DFT results

When Ni on Si's site in Si2N2O (Cmc21) (charge -1, spin 3/2, about C1 symmetry, nucleus: Si with 1 O at 1.63 Å and 3 N at 1.68 to 1.73 Å, 3.0 Å from the atom with the most spin) is calculated with DD-PBE0 on HSE06 geometries (remark: the isotropic part lacks core polarization), the isotropic ²⁹Si hyperfine parameter A_iso is 1.51 MHz and the axial spin-dipolar term b of the ²⁹Si A-tensor (A∥ = a_iso + 2b) is -0.41 MHz. When the band of the O-H stretch of weakly hydrogen-bonded OH bonded to Si (the lower in wavenumber of 2 such; 2 modes per cell) at the reacting site before the step O-H* + HfBr4 → O-HfBr3* + HBr on (101)-oriented alpha-cristobalite SiO2 with 4.9 Q3 Si-OH surface sites per nm² (1.6 nm² supercell) is calculated with r²SCAN+rVV10 (remark: such values missed their lab check in r2SCAN+rVV10), the intensity-weighted average harmonic wavenumber is 3696 cm⁻¹ and the harmonic band position after H → D exchange is 2692 cm⁻¹. When Si3H8* dissociation to SiH3SiH2SiH2* + H* on the (112) face of Si-terminated tetragonal MoSi2 carrying 4.0 N(CH3)2 per nm² (1.24 nm² surface supercell) is calculated with harmonic transition-state theory on optB88-vdW//rev-vdW-DF2 (remark: the same calculation in rev-vdW-DF2 missed its lab check on clean surfaces' barriers), the log10 of the forward rate constant in s⁻¹ at 200 °C is 2.9, the log10 of the forward rate constant in s⁻¹ at 300 °C is 4.5, the log10 of the forward rate constant in s⁻¹ at 400 °C is 5.7, the log10 of the backward rate constant in site⁻¹ s⁻¹ at 300 °C and unit coverages is 1.8 and the log10(s_r) at 300 °C, with s_r the reactive sticking coefficient without blocking by the layer is -7.3. When the intermediate in the aqueous oxidation of the Si-Si bond of Si(OH)-Si at a corner of a ten-atom cage cut from silicon and capped with H, as on a (111) face (a cluster model of silicon) by peracetic acid with HF (3 further explicit waters, etchant at 1 mol/L, its parts already together, multistep oxidation; at this point: adduct) is calculated with ωB97M-V/SMD//B3LYP-D4, the WBI of the Si–Si bond to the leaving group is 0.80, the IAO-derived charge of the silicon center is 0.69 e and the net atomic charge of the leaving Si from IAO population analysis is 0.05 e.